Computed values

| formula | case | method | remark | result |
|---|---|---|---|---|
| amorphous InGaZnO4 cooled from the melt at 270 K/ps | In atom (bonded to 5 O at 2.10 to 2.17 Å), defect-free quenched configuration #1 | r2SCAN meta-GGA | such values missed their lab check, which had only other elements; a learned potential made the glass; the sign means little, as η is near 1 | ¹¹⁵In nuclear quadrupole coupling constant (C_Q) -144 MHz; quadrupolar asymmetry 0.93 |
| In-Ga-Zn oxide (amorphous, 3:1:2 metal atomic ratio) | In atom (bonded to 5 O at 2.08 to 2.22 Å), defect-free quenched configuration #7 | r2SCAN with semicore states | such values missed their lab check, which had only other elements; a learned potential made the glass | ¹¹⁵In nuclear quadrupole coupling constant (C_Q) 134 MHz |
| amorphous-phase In2O3 | In atom (bonded to 5 O at 2.08 to 2.23 Å) (the higher in coupling of 2 such), defect-free quenched configuration #4 | r2SCAN meta-GGA | such values missed their lab check, which had only other elements; a learned potential made the glass | ¹¹⁵In nuclear quadrupole coupling constant (C_Q) 69 MHz; quadrupolar asymmetry 0.60 |
| amorphous In-Ga oxide (In:Ga = 2:1) | In atom (with a share of the trapped electrons; neighbours O at 2.08, 2.13, 2.19, 2.29 and 2.42 Å; nearest metal In at 3.03 Å; 2.13 Å from the defect) at an O vacancy (charge 0; the missing O was bonded to 4 In; nearest metals In at 1.9 Å, In at 2.1 Å, In at 2.2 Å, In at 2.6 Å and In at 3.6 Å) | r2SCAN meta-GGA | such values missed their lab check, which had only other elements; a learned potential made the glass; it may ionize in a larger cell | ¹¹⁵In nuclear quadrupole coupling constant (C_Q) -187 MHz; quadrupolar asymmetry 0.57 |
| In-Ga-Zn oxide (amorphous, 3:1:1 metal atomic ratio) | In atom (with a share of the trapped electrons; neighbours O at 2.12, 2.12, 2.32 and 2.50 Å; nearest metal Ga at 2.71 Å; 1.69 Å from the defect) at an O vacancy (charge 0; the missing O was bonded to 3 In and 1 Ga; nearest metals In at 1.7 Å, Ga at 1.7 Å, In at 2.6 Å, In at 2.8 Å and In at 3.5 Å) | LAK on r2SCAN geometries | such values missed their lab check, which had only other elements; a learned potential made the glass; the sign means little, as η is near 1 | ¹¹⁵In nuclear quadrupole coupling constant (C_Q) 270 MHz; quadrupolar asymmetry 0.93 |
| amorphous In-Zn-O with In:Zn = 5:1 | In atom (bonded to 6 O at 2.15 to 2.25 Å), defect-free quenched configuration #1 | r2SCAN meta-GGA | such values missed their lab check, which had only other elements; a learned potential made the glass; the sign means little, as η is near 1 | ¹¹⁵In nuclear quadrupole coupling constant (C_Q) 89 MHz; quadrupolar asymmetry 0.91 |
| In-Ga-Zn oxide (amorphous, 10:1:1 metal atomic ratio) | In atom (bonded to 5 O and 1 H; to 5 O without the defect; 2.13 Å from the defect) at an O vacancy holding two H (charge +2; as one H on metal and a hydroxyl; the missing O was bonded to 4 In; nearest metals In at 2.1 Å, In at 2.2 Å, In at 2.3 Å, In at 2.3 Å and In at 3.4 Å) | HSE06 on r2SCAN geometries | such values missed their lab check, which had only other elements; a learned potential made the glass | ¹¹⁵In nuclear quadrupole coupling constant (C_Q) 268 MHz |
| In-Ga-Zn oxide (amorphous, 5:1:6 metal atomic ratio) | In atom (bonded to 6 O; to 5 O without the defect; 3.36 Å from the defect) at interstitial H (charge -1; as H on metal; nearest metals Zn at 1.6 Å, In at 2.0 Å, Zn at 3.0 Å, Ga at 3.1 Å and Zn at 3.2 Å) | r2SCAN meta-GGA | such values missed their lab check, which had only other elements; a learned potential made the glass; usually not the lowest form at this charge | ¹¹⁵In nuclear quadrupole coupling constant (C_Q) 143 MHz; quadrupolar asymmetry 0.64 |
| In-Ga-Zn oxide (amorphous, 4:2:3 metal atomic ratio) | In atom (neighbours O at 2.03, 2.14, 2.14 and 2.23 Å; H at 1.86 Å; nearest metal Ga at 3.12 Å; 1.86 Å from the defect) at an O vacancy holding one H (charge +1; as H on metal; the missing O was bonded to 3 In; nearest metals In at 2.0 Å, In at 2.2 Å, In at 2.2 Å, Ga at 3.0 Å and Zn at 3.1 Å) | r2SCAN meta-GGA | such values missed their lab check, which had only other elements; a learned potential made the glass | ¹¹⁵In nuclear quadrupole coupling constant (C_Q) 240 MHz; quadrupolar asymmetry 0.63 |
| amorphous In-Zn-O with In:Zn = 1:3 | In atom (bonded to 5 O at 2.12 to 2.24 Å), defect-free quenched configuration #4 | r2SCAN meta-GGA | such values missed their lab check, which had only other elements; a learned potential made the glass; the sign means little, as η is near 1 | ¹¹⁵In nuclear quadrupole coupling constant (C_Q) -158 MHz; quadrupolar asymmetry 0.94 |
| In-Ga-Zn oxide (amorphous, 5:1:3 metal atomic ratio) | In atom (bonded to 6 O; 2.94 Å from the defect) at interstitial H (charge -1; as H on metal; nearest metals Zn at 1.6 Å, Zn at 1.7 Å, Zn at 2.9 Å, In at 2.9 Å and Ga at 3.0 Å) | HSE06 on r2SCAN geometries | such values missed their lab check, which had only other elements; a learned potential made the glass; usually not the lowest form at this charge | ¹¹⁵In nuclear quadrupole coupling constant (C_Q) 198 MHz |
| In-Ga-Zn oxide (amorphous, 2:1:1 metal atomic ratio) | In atom (bonded to 5 O; to 6 O without the defect; 2.13 Å from the defect) at an O vacancy (charge 0; the missing O was bonded to 3 In and 1 Zn; nearest metals Zn at 1.7 Å, In at 2.1 Å, In at 2.1 Å, In at 2.6 Å and In at 3.5 Å) | HSE06 on r2SCAN geometries | such values missed their lab check, which had only other elements; a learned potential made the glass | ¹¹⁵In nuclear quadrupole coupling constant (C_Q) -227 MHz |
| In-Ga-Zn oxide (amorphous, 1:1:2 metal atomic ratio) | In atom (bonded to 6 O; 2.91 Å from the defect) at interstitial H (charge +1; as a hydroxyl; nearest metals Ga at 2.4 Å, Zn at 2.5 Å, Zn at 2.6 Å, Zn at 2.8 Å and Ga at 2.9 Å) | r2SCAN meta-GGA | such values missed their lab check, which had only other elements; a learned potential made the glass | ¹¹⁵In nuclear quadrupole coupling constant (C_Q) -213 MHz; quadrupolar asymmetry 0.55 |
| amorphous In-Zn oxide (In:Zn = 1:5) | In atom (bonded to 6 O at 2.10 to 2.39 Å), defect-free, quenched sample 2 | HSE06 on r2SCAN geometries | such values missed their lab check, which had only other elements; a learned potential made the glass | ¹¹⁵In nuclear quadrupole coupling constant (C_Q) 152 MHz |
| In-Ga-Zn oxide (amorphous, 2:1:3 metal atomic ratio) | In atom (with a share of the trapped electrons; neighbours O at 2.13, 2.14 and 2.25 Å; nearest metal In at 2.82 Å; 4.56 Å from the defect) at interstitial H (charge -1; as a hydroxyl; nearest metals Zn at 2.4 Å, Ga at 2.5 Å, In at 2.7 Å, In at 2.7 Å and In at 2.7 Å) | LAK on r2SCAN geometries | such values missed their lab check, which had only other elements; a learned potential made the glass; metals trap two of the electrons, and in HSE06 such forms are almost never as stable as charge +1; includes a lasting rearrangement of the glass; the sign means little, as η is near 1 | ¹¹⁵In nuclear quadrupole coupling constant (C_Q) -302 MHz; quadrupolar asymmetry 0.88 |
| In-Ga-Zn oxide (amorphous, 1:1:4 metal atomic ratio) | In atom (bonded to 5 O; 2.00 Å from the defect) at an O vacancy (charge +2; the missing O was bonded to 1 In and 3 Zn; nearest metals In at 2.0 Å, Zn at 2.4 Å, Zn at 2.4 Å, Zn at 2.5 Å and Zn at 3.1 Å) | LAK on r2SCAN geometries | such values missed their lab check, which had only other elements; a learned potential made the glass | ¹¹⁵In nuclear quadrupole coupling constant (C_Q) 104 MHz |